DFT results

Mg2AuAg (Fm-3m, #225), Pd substitutional on Au (PdAu), 1 of 16 replaced by r2SCAN+D3(BJ) (remark: doubtful) -> substitutional energy -0.14 eV
AcCN2F (P21/m) by SevenNet-0 (machine-learned potential) -> volume per atom 15.2 Å^3/atom
CaPt7Sb2P2 (I4/mmm, #139), neutral vacant Sb site (VSb), 24-atom supercell by r2SCAN+SOC (remark: doubtful: the average over energy may be far from the value at the Fermi level itself, and can even change the other way) -> N(E) within ~0.4 eV of EF 0.353 states/eV per atom
WO3 (P63cm) by HSE -> lattice parameter a 7.381 Å, c lattice constant 7.656 Å
HfNiGe2 (Pmn21), (100) surface, 3.9 Å film by r²SCAN -> surface energy 1.20 J/m²
CaZn11 (I4_1/amd, #141), Mg substitutional on Zn (MgZn) (site 1 of 3), 1 of 22 replaced by HSE -> substitutional energy -0.26 eV
ScIn2Hf4N7 (C2/m), neutral N vacancy (next to 6 Hf), 28-atom cell by GGA-PBEsol -> N(E) within ~0.4 eV of EF 0.280 states/eV per atom
TiCuAl2 (R-3m, #166), (11-20) face, film thickness 7.1 Å by r2SCAN+D3(BJ) -> N(E) within ~0.2 eV of EF 0.737 states/eV per atom
Ge6Si9Sb (C2/m), far pair by GGA-PBEsol (remark: doubtful) -> defect–defect interaction energy (negative if attractive) 0.083 eV
TiPt4S3Se7 (Cm, #8) by MS-B86bl -> N(E) within ~0.4 eV of EF 0.138 states/eV per atom
Nb3TiC2Ge2 (P3m1), (11-20) surface, 6.3 Å film by HSE -> N(E) within ~0.2 eV of EF 0.314 states/eV per atom
MoNi2Si3 (Pmc2_1, #26) by HSE -> N(E) within ~0.4 eV of EF 0.161 states/eV per atom
Ga4AlAsSb4 (Cm, #8), (010) face, film thickness 8.5 Å by r²SCAN -> surface energy 0.57 J/m²
AuCu2SiS4 (I-42m, #121), (100) face, film thickness 5.4 Å by r2SCAN+SOC -> computed electronic band gap 0.00 eV
VPt3Zn2, thin (110)-oriented layer, ~8 Å thick ({110} of the parent tetragonal lattice) by HSEsol -> workfunction 4.86 eV
fergusonite LuNbO4, Mn substitutional on Nb (MnNb), 25% Mn substitution by BLYP+U -> total magnetic moment per cell 1.999 μ_B, maximum local spin moment 1.990 μ_B
ordered PdIn0.75Al0.25 (P4/mmm, #123), neutral antisite Pd on the In sublattice (PdIn) (next to 1 Al, 5 In and 8 Pd), 32-atom supercell by r2SCAN+D3(BJ) -> N(E) within ~0.4 eV of EF 0.338 states/eV per atom
TiMo2S5Se (Cm, #8), two-dimensional structure, layer number N = 1 by rVV10 -> cleaving energy 0.48 J/m²
TiSiSb (P4/nmm, #129) by HSE (remark: doubtful: it includes the strain energy of another functional's geometry) -> formation energy per atom -0.52 eV per atom
Ca2Au2AsSb (P3m1), (11-20) surface, 9.0 Å film by HSE -> CBM depth below vacuum 2.97 eV
Ni2CuAl (Pmmm, #47), (110) face, film thickness 6.2 Å by optPBE-vdW -> workfunction 4.95 eV
Ga4Al2PAs5 (Pm, #6), neutral Cu interstitial (Cu_i), 24-atom simulation cell, with respect to the elemental phases by WC (remark: doubtful: it includes the strain energy of another functional's geometry) -> defect formation energy 1.84 eV
ZrTiGe2O8 (Cm, #8), neutral vacant O site (VO) (site 8 of 8), 36-atom supercell by HSE -> computed largest Eg near the Fermi energy 3.518 eV, computed highest occupied to lowest unoccupied eigenvalue gap 0.994 eV
Pt4NiCu4 (I4/mmm, #139), (001) face, film thickness 3.7 Å by GGA-PBEsol -> surface energy 2.14 J/m²
LiSc2BiO6 (R3, #146), neutral vacant Sc site (VSc) (site 2 of 2), 40-atom supercell by PBEsol+U -> total magnetic moment per cell 2.998 μ_B, maximum local spin moment 0.537 μ_B
Ta2Mo2Se5Te3 (P3m1, #156), I substitutional on Te (ITe) (site 1 of 3), 1 of 9 replaced by HSE (remark: doubtful: it includes the strain energy of another functional's geometry) -> substitutional energy 0.02 eV
LT-TiPtGe, Re substitutional on Ge (ReGe), 1 of 8 replaced by r²SCAN -> computed largest Eg near the Fermi energy 0.292 eV, computed highest occupied to lowest unoccupied eigenvalue gap 0.000 eV
Ti6GaSi (P-6m2, #187), Al substitutional on Si (AlSi), 1 of 6 replaced by SevenNet-l3i5 (machine-learned potential) -> substitutional energy 0.70 eV
CaV2O5 (P2_1/m, #11) by GW (G₀W₀@HSE06) -> computed highest occupied to lowest unoccupied eigenvalue gap 3.995 eV
EuGa2Al2 (I4/mmm), (100) surface, 6.3 Å film by HSE -> computed electronic band gap 0.00 eV
Hf3O (P6_322, #182), (11-20) face, film thickness 8.3 Å by HSE -> workfunction 3.43 eV
Fe3Co3NiPt (C2/m, #12) by GGA-PBEsol -> bulk modulus B0 219 GPa